Formula; Space group; Method; Result
AlHo4Pt; F-43m, No. 216; r2SCAN; "calculated density 9.63 g/cm^3; signed distance to the hull of all other phases (positive above) -12 meV/atom; N(E_F) 0.84 per eV per atom"
BeGe; P2_13, No. 198; r2SCAN; "calculated density 5.02 g/cm^3; signed distance to the hull of all other phases (positive above) 622 meV/atom; energy of cohesion 3.22 eV per atom; N(E_F) 0.37 per eV per atom"
O9Sr4Ta2; P-3c1, No. 165; r2SCAN; "calculated density 6.21 g/cm^3; signed distance to the hull of all other phases (positive above) 42 meV/atom; energy of cohesion 6.48 eV per atom"
Cu7P4V; P-43m, No. 215; r2SCAN; "calculated density 6.30 g/cm^3; signed distance to the hull of all other phases (positive above) 9 meV/atom; energy of cohesion 4.03 eV per atom; N(E_F) 0.16 per eV per atom"
Cu5Li12NaSn6; P3m1, No. 156; r2SCAN; "calculated density 4.87 g/cm^3; signed distance to the hull of all other phases (positive above) 35 meV/atom; energy of cohesion 2.76 eV per atom; N(E_F) 0.28 per eV per atom"
FeIr5La4; C2/m, No. 12; PBEsol; "calculated density 12.46 g/cm^3; signed distance to the hull of all other phases (positive above) 57 meV/atom; N(E_F) 0.70 per eV per atom"
Hf2N2Te; P-3m1, No. 164; PBEsol; "calculated density 10.64 g/cm^3; signed distance to the hull of all other phases (positive above) 3 meV/atom; N(E_F) 0.12 per eV per atom"
NaCa3GeSe3; P-42m; r2SCAN; "calculated density 3.62 g/cm^3; signed distance to the hull of all other phases (positive above) 64 meV/atom; energy of cohesion 4.08 eV per atom"
Co2Ge3O12Sb; P2_1, No. 4; r2SCAN+U; "calculated density 6.40 g/cm^3; signed distance to the hull of all other phases (positive above) 95 meV/atom"
Na3Ba4O2; P42/mnm; r2SCAN; "calculated density 2.85 g/cm^3; signed distance to the hull of all other phases (positive above) 148 meV/atom; energy of cohesion 3.02 eV per atom; N(E_F) 0.58 per eV per atom"
K3SbO; P-1; r2SCAN+rVV10; "calculated density 2.84 g/cm^3; signed distance to the hull of all other phases (positive above) 12 meV/atom; energy of cohesion 2.76 eV per atom"
N7Si4Ta; F-43m, No. 216; r2SCAN; "calculated density 4.78 g/cm^3; signed distance to the hull of all other phases (positive above) 191 meV/atom; energy of cohesion 6.10 eV per atom"